DFT results

According to r²SCAN, Ru substituting for Mo in Mo2GaC MAX phase (P63/mmc) (1 in 16) has a DOS within ~0.4 eV of EF of 0.563 states/eV per atom.

At the vdW-DF2 level, zinc at the indium position in La₆In₂C (No. 225) (on 1 of 8 sublattice sites) shows a DOS within ~0.4 eV of EF of 1.129 states/eV per atom.

According to LDA, In substituting for Sn (6-fold site) in LaRh6Sn4 (P-6m2) (25% In) has a DOS within ~0.4 eV of EF of 0.574 states/eV per atom.

According to r2SCAN+rVV10, a neutral La vacancy in MgLa2Ni4Ge3 (P-4m2) (30-atom cell) has a DOS within ~0.4 eV of EF of 0.671 states/eV per atom.